First-principles data

| Formula | Space group | Theory | Remark | Magnetization M [μB per atom] |
|---|---|---|---|---|
| BaMn2Sb2 | I4/mmm | LDA | not the ground state | 1.31 |
| GdRh2In | I4/mmm | HSE06 | - | 1.77 |